{"compound": "Pca2₁ ZrO₂ with Ce on 6.25% of cation sites, the dopants filling neighbouring cation planes one after another along b", "system": "Zr₃₀Ce₂O₆₄ periodic cell, no epitaxial constraint, relaxed lattice", "method": "r2SCAN", "a [angstrom]": 5.305, "cell parameter b [angstrom]": 5.099, "lattice parameter c [angstrom]": 5.123}